Simulation summary

| crystal | space group | case | method | remark | result |
|---|---|---|---|---|---|
| amorphous In-Ga mixed oxide with a molar In-to-Ga ratio of 2:1 | - | Ga atom (bonded to 4 O at 1.84 to 1.92 Å), sample 2, generated by quenching, no defect introduced | LAK on r2SCAN geometries | such values missed their lab check; a learned potential made the glass | C_Q(⁷¹Ga) 13.7 MHz |
| CO adsorbed on Co/Si-terminated CoSi2(110) | - | - | rev-vdW-DF2 | this method missed its lab check | chemisorption or physisorption energy (negative if bound) -1.72 eV; reaction energy to form it from the gases CH4, H2O and H2 1.03 eV |
| Zn2SiO4 in non-crystalline form | - | reaction Zn-O + H2O → Zn-OH + H-O of one molecule with one Zn-O bond, site: one bond selected for low TS energy, length: 1.93 Å, attacked Zn neighbours: 4 O, leaving O neighbours: 1 Si + 2 Zn, angles to the bond at O: 107°, 117° | r2SCAN on r2SCAN+rVV10 geometries | the same calculation in r2SCAN+rVV10 missed its lab check on reaction energies; a learned potential made the glass; other bonds change too; the search is unsure in glasses with a metal; the attacked bond doesn't fully break | reaction energy relative to the gas-phase molecule and the pristine glass (negative = exothermic) -0.78 eV |
| reaction RuCp2* → Ru(Cp)* + (Cp)* on Ru/Si-terminated CsCl-type RuSi(110) | - | - | rev-vdW-DF2 | the saddle is mainly another motion than the bond's breaking | d(Ru–C) at the transition state for the bond being cleaved 2.31 Å; magnitude of the TS imaginary frequency with the slab atoms held fixed 122 1/cm; Q_ads^TS (Bader, net) 0.10 e; change in forward activation energy on including zero-point energy -0.13 eV |
| reaction cyclo[CH(SiCl2)CHCHCHCH]* → cyclo[CH(SiCl)CHCHCHCH]* + Cl* on Si-terminated TaSi2(10-12) | - | - | RPBE//rev-vdW-DF2 | - | transition-state energy relative to the adsorbed reactant 0.41 eV |
| low-density a-InGaZnO4 model with ρ = 4.75 g·cm⁻³ | - | O atom (bonded to 2 In and 1 Ga; 2.80 Å from the defect) at an O vacancy (charge 0; the missing O was bonded to 2 In and 1 Zn; nearest metals Zn at 1.6 Å, In at 1.9 Å, In at 2.5 Å, Ga at 3.0 Å and Ga at 3.5 Å) | r2SCAN meta-GGA | not checked against measurements; a learned potential made the glass; with the core hole its sign may differ | initial-state contribution to the O 1s binding energy shift from the average over O atoms in the defect-free film 0.39 eV; initial-state contribution to the O 1s binding energy shift, referenced to the same atom with no defect present -0.21 eV |
| monoclinic WO3 | P21/c, #14 | F_i center | HSE06 hybrid DFT | the guest may have taken a host atom's site | nearest-neighbour distance dNN of F (neighbour: W), charge +3 2.07 Å |
| Br atom loss from gas-phase NbOBr2⁻ to give NbOBr⁻ | - | - | ωB97M-V//ωB97X-D3(BJ) | not checked against measurements | dissociation energy (T = 0 K) 4.71 eV |
| H interstitial in amorphous In-Zn-O (In:Zn = 1:5) | - | Fermi level at the conduction band edge, relative to ½H2 | r2SCAN meta-GGA | a learned potential made the glass; not checked against measurements; some of its traps are shallow in r2SCAN, and may ionise in a larger cell | root-mean-square deviation of the formation energy from its site average, charge -1 0.39 eV |
| In-Ga-Zn oxide (amorphous, 2:1:2 metal atomic ratio) | - | Zn atom (neighbours O at 1.97, 2.01, 2.03 and 2.10 Å; H at 1.83 Å; nearest metal Zn at 2.85 Å; 1.83 Å from the defect) at interstitial H (charge -1; as H on metal; nearest metals Zn at 1.8 Å, In at 1.9 Å, Zn at 2.4 Å, In at 3.3 Å and Zn at 3.4 Å) | LAK ΔSCF on r2SCAN geometries | not checked against measurements; a learned potential made the glass; usually not the lowest form at this charge; without the cell's charged background, about 0.2 eV higher per unit of positive charge | Zn 2p core-level shift (CLS) from the mean Zn binding energy in the pristine film -0.75 eV |
| polar orthorhombic (Pca21) ZrO2 with N on 3.12% of the anion sites and compensating vacancies on 1.56% of the O sites | - | stress-free, Zr32O61N2 cell | r2SCAN meta-GGA | not checked against measurements | mean electronic dielectric constant 5.12 |
| gaseous HfEt(NMe2) | - | name: (dimethylamido)(ethyl)hafnium | binary-encounter-Bethe (BEB) theory on Hartree-Fock orbitals with an ωB97M-V threshold | not checked against measurements; Hartree-Fock's electronic state may differ from DFT's; the spin-orbit correction may lower a closed shell slightly too much | total ionization cross section at an incident electron energy of 8 eV 1.02 Å²; total ionization cross section at an incident electron energy of 10 eV 2.12 Å²; total ionization cross section at an incident electron energy of 12 eV 3.43 Å²; total ionization cross section at an incident electron energy of 15 eV 5.43 Å²; total ionization cross section at an incident electron energy of 20 eV 9.38 Å²; total ionization cross section at an incident electron energy of 30 eV 14.7 Å² |